Be2AuGaSe4 (space group No. 121) by revTPSS → calculated minimum direct band gap 1.317 eV
Ga4P3As (space group No. 215) by PBEsol+D3 → calculated bandgap 1.2 eV; vs lab value: GaP0.75As0.25 (alloy, F-43m): band gap = 2.12 eV (300 K, indirect, single-crystal epitaxial film, optical measurement)
V2Fe (space group No. 164), at 5 GPa by PBEsol+DMFT → largest long-lived d-shell local moment in the paramagnetic state 0.166 μ_B, largest instantaneous d-electron local moment 1.863 μ_B, quasiparticle mass renormalization 1.278
RbPdO6Br (space group P312) by SevenNet-0+D3(BJ) (machine-learned potential) → elastic constant C44 14.84 GPa, Poisson's ratio (Hill) 0.314, polycrystalline P-wave velocity 4.325 km s⁻¹, polycrystalline transverse sound velocity 2.253 km s⁻¹, Θ_D (elastic) 297.4 K
Rh2PdZn3 (space group P4/mmm), +0.5% biaxial strain in the (100) plane by vdW-DF2 → atomic volume 15 Å³/atom
Li2TaNbSe6 (space group No. 146) by LAK (remark: doubtful: it includes the strain energy of another functional's geometry) → E_form -0.9 eV per atom
InGa3O6 (space group No. 148) by PET-MAD-S 1.6 (machine-learned potential) → atomic volume 11 Å³/atom
Mn3Co4Ge2 (space group No. 164) by GGA-PBEsol → electronic DOS in a window of about ±0.2 eV centered on the Fermi energy 0.519 states/eV per atom, spin polarization near the Fermi level 34.17 %, polycrystalline shear modulus in the Voigt-Reuss-Hill approximation 90.47 GPa, VRH Young's modulus 236.7 GPa, elastic constant C11 380.6 GPa, elastic constant C12 149.9 GPa
HfZrP2S2 (space group No. 44) by GGA-PBEsol → frequency of the lowest Γ-point optical mode (negative values denote imaginary frequencies) 115.0 cm⁻¹
Mg3Cd2ZnS6 (space group No. 115) by PET-OMat-S (machine-learned potential) → polycrystalline shear modulus in the Voigt-Reuss-Hill approximation 20.28 GPa, VRH Young's modulus 54.29 GPa, elastic constant C11 89.39 GPa, elastic constant C12 30.79 GPa, elastic constant C13 48.04 GPa, elastic constant C33 71.93 GPa
Sc2InGaN4 (space group No. 38) by r2SCAN+D3(BJ) → atomic volume 14 Å³/atom
Cd2MnS3 (space group No. 186), ε_biax = +3% in the (11-20) plane by PBE0 (remark: not the ground state) → calculated bandgap 2.4 eV
SrPtGa2Si (space group No. 107), with the lattice vectors of SrPtAl2Si by GGA-PBEsol → c-axis resistivity scaling figure of merit (ρ_0λ) 14.84 10⁻¹⁶ Ω m²
Zr2Si (space group No. 189) by OFR2 → electronic DOS in a window of about ±0.2 eV centered on the Fermi energy 0.726 states/eV per atom
NbMo (space group Imma) by PET-MAD-S 1.6 (machine-learned potential) → atomic volume 17 Å³/atom
Ti3Fe3Ir3In2Ga (space group Imm2) by r²SCAN → maximum zone-centre vibrational frequency of the computational cell 294.0 cm⁻¹, energy of mixing ΔE_mix (reference states: TiFeIrGa and TiFeIrIn, both in space group F-43m) 7.832 meV per atom